First-principles data

trigonal Se4SnTe2W2 (space group P3m1) was studied in r2SCAN+rVV10, where its density equals 8.148 g/cm³, its mean distance to the nearest neighbour equals 2.778 Å, its lattice constant a equals 3.329 Å, its lattice constant c equals 22.46 Å and its mean distance from the Sn site to its 6 nearest neighbours equals 3.262 Å. Within r²SCAN, rhombohedral ordered Hg0.25Cd0.75Se0.5Te0.5 (space group R3m) is found to have a density of 6.145 g/cm³, a mean distance to the nearest neighbour of 2.712 Å, a lattice constant a of 4.499 Å, a lattice constant c of 43.99 Å and a mean distance from the Cd site to its 4 nearest neighbours of 2.750 Å. Within r²SCAN, orthorhombic Bi2CdSn (space group Pmmn) is found to have a density of 9.159 g/cm³, a mean distance to the nearest neighbour of 3.111 Å, a lattice constant a of 3.334 Å, a lattice constant b of 6.220 Å, a lattice constant c of 11.35 Å and a mean distance from the Cd site to its 8 nearest neighbours of 3.235 Å. rhombohedral CdSe5Sn4 (space group R-3m) was studied in r²SCAN, where its density equals 6.165 g/cm³, its mean distance to the nearest neighbour equals 2.967 Å, its lattice constant a equals 4.224 Å, its lattice constant c equals 51.37 Å and its mean distance from the Cd site to its 6 nearest neighbours equals 2.888 Å. Within r²SCAN, triclinic Au6TiY (space group P1) (P1-type order, 50% pairs of dissimilar atoms) is found to have a density of 14.90 g/cm³, a mean distance to the nearest neighbour of 2.824 Å, a lattice constant a of 6.937 Å, a lattice constant b of 7.773 Å and a lattice constant c of 9.272 Å. Within HSE06, monoclinic AsBaFMgO4 (space group C2/c) is found to have a density of 4.677 g/cm³, a mean distance to the nearest neighbour of 1.868 Å, a lattice constant a of 7.082 Å, a lattice constant b of 9.443 Å, a lattice constant c of 7.311 Å and a β of the conventional cell of 111.8 °. Within HSE06, orthorhombic PbS2Se2Zn3 (space group Pmm2) is found to have a density of 5.226 g/cm³, a mean distance to the nearest neighbour of 2.469 Å, a lattice constant a of 4.022 Å, a lattice constant b of 4.077 Å, a lattice constant c of 12.12 Å and a mean distance from the Pb site to its 4 nearest neighbours of 2.876 Å. Within r²SCAN, tetragonal AgGeInTe4Zn (space group I-4) is found to have a density of 5.381 g/cm³, a mean distance to the nearest neighbour of 2.726 Å, a lattice constant a of 6.534 Å, a lattice constant c of 12.59 Å and a mean distance from the In site to its 4 nearest neighbours of 2.819 Å. Sc2InGa2N5 (space group P-1) (P-1 order with 44% unlike pairs) was studied in PBEsol, where its density equals 6.372 g/cm³, its mean distance to the nearest neighbour equals 2.127 Å, its lattice constant a equals 5.368 Å, its lattice constant b equals 5.430 Å and its lattice constant c equals 8.179 Å. Within r²SCAN, rhombohedral Ag3Sr (space group R-3m) is found to have a density of 6.807 g/cm³, a mean distance to the nearest neighbour of 2.884 Å, a lattice constant a of 4.708 Å, a lattice constant c of 15.68 Å and a mean distance from the Ag site to its 6 nearest neighbours of 2.839 Å. Within r2SCAN+D3(BJ), hexagonal BrH (space group P63/mmc) is found to have a density of 3.851 g/cm³, a mean distance to the nearest neighbour of 1.940 Å, a lattice constant a of 3.359 Å, a lattice constant c of 7.140 Å and a shortest distance from H to another atom of 1.940 Å. As measured, BrH (cubic, Fm-3m) has a density of 2.78 g/cm³ (100 K). Within r²SCAN, IrTl2SbO8 (space group Cmmm) is found to have a density of 9.030 g/cm³, a mean distance to the nearest neighbour of 2.005 Å, a lattice constant a of 6.832 Å, a lattice constant b of 7.096 Å, a lattice constant c of 6.454 Å and a mean distance from the Sb site to its 6 nearest neighbours of 2.015 Å. Within r²SCAN, orthorhombic Cu2S2Se2TiZn (space group Aem2) is found to have a density of 4.693 g/cm³, a mean distance to the nearest neighbour of 2.299 Å, a lattice constant a of 7.650 Å, a lattice constant b of 7.837 Å and a lattice constant c of 10.92 Å. TaTiNbW4Cr (space group R-3m) (R-3m order with 0% unlike pairs) was studied in r²SCAN, where its density equals 14.52 g/cm³, its mean distance to the nearest neighbour equals 2.653 Å, its lattice constant a equals 4.490 Å and its lattice constant c equals 43.58 Å. Within r2SCAN+D3(BJ), hexagonal S2Zr (space group P-6m2) is found to have a density of 3.703 g/cm³, a mean distance to the nearest neighbour of 2.582 Å, a lattice constant a of 3.560 Å, a lattice constant c of 19.04 Å and a mean distance from the Zr site to its 6 nearest neighbours of 2.582 Å. Experiment gives S2Zr (hexagonal, P-3m1) a density of 3.82 g/cm³ (298 K). hexagonal Au5W (space group P-62m) was studied in r²SCAN, where its density equals 18.93 g/cm³, its mean distance to the nearest neighbour equals 2.808 Å, its lattice constant a equals 4.968 Å, its lattice constant c equals 4.795 Å and its mean distance from the Au site to its 12 nearest neighbours equals 2.896 Å.